Task: estimate the r²SCAN+rVV10 result for the reaction O-SiH2(NEt2)* + O → O-SiH(NEt2)* + OH (hydrogen abstraction by a radical; following O-H* + SiH2(NEt2)2 → O-SiH2(NEt2)* + HNEt2; the grafted Si is bonded to one O of the surface) on hydroxylated α-cristobalite SiO₂(101) with 4.9 single silanols per nm² (1.63 nm² supercell) (remark: the saddle may be that of another motion).
Answer: Bader charge of the reacting Si atom at the transition state 3.05 e, Bader charge of the reacting H atom at the transition state -0.68 e and Bader charge of the reacting O atom at the transition state -0.05 e

Q: What does r²SCAN+rVV10 give for the reaction [C2H3O2]* + HfI4 → I* + [C2H3O2]HfI3 at a full inhibitor layer of acetic acid (bound by AcOH + NH2* → C2H3O2* + NH3; 4.3 per nm²), less one molecule per cell, on amorphous Si3N4 with 4.3 NH2 and 4.3 NH per nm² (1.16 nm² cell) (remark: one patch of a glass that a learned potential made; the slab has a lower form)?
A: The Bader charge of the reacting Si atom at the transition state is 2.95 e, the Bader charge of the reacting O atom at the transition state is -1.31 e, the Bader charge of the reacting Hf atom at the transition state is 2.23 e and the Bader charge of the reacting I atom at the transition state is -0.48 e.